formula; case; method; remark; energy of the passivation reaction with atoms taken from or returned to O₂ molecules, for a Fermi level in the middle of the 4H-SiC band gap (negative when exothermic) [eV]; passivation reaction energy (negative if exothermic) from H2O, releasing H2 (Fermi level at mid-gap of 4H-SiC) [eV]
undercoordinated Si site (three C neighbors, one dangling bond) to which O has been added near the boundary between SiO₂ and the polar planes of 4H-SiC; distance from interface 1 0.8 Å, within 4H-SiC, (0001) Si-face in contact with SiO₂; DFT-r2SCAN; "one site in one model; the site was built around H, so may be tight; a lower structure may be missing; the passivant also bonds to other atoms; not checked against measurements"; -3.20; -0.72